Calculated properties

With MACE-MPA-0 (machine-learned potential), we obtain for YScAlN3 (P3m1) a formation energy per atom of -1.5 eV atom⁻¹.
Calculations on PbFCl-type CaFBr (P4/nmm) with PET-MAD-S 1.6 (machine-learned potential) yield a formation energy per atom of -3.4 eV atom⁻¹.
Calculations on SrCaO₂ (P6̄m2) with r²SCAN+D3(BJ) yield a formation energy per atom of -3.0 eV atom⁻¹.
With r²SCAN+rVV10, we obtain for In₈P₅As₃ (Pm) (remark: doubtful: it includes the strain energy of another functional's geometry) a formation energy per atom of -0.3 eV atom⁻¹.
Calculations on Cd₃Zn₃SeTe₅ (Cm) with PBEsol yield a formation energy per atom of -0.4 eV atom⁻¹.
With PBEsol, we obtain for Ru₃Pt₂ (P3̄m1) (remark: doubtful: it includes the strain energy of another functional's geometry) a formation energy per atom of 0.8 eV atom⁻¹.
Calculations on 3R-CuInO₂ with PBE yield a formation energy per atom of -1.2 eV atom⁻¹.
With MACE-MPA-0 (machine-learned potential), we obtain for AsGa₂Al₃N₆ (Cm) a formation energy per atom of -0.7 eV atom⁻¹.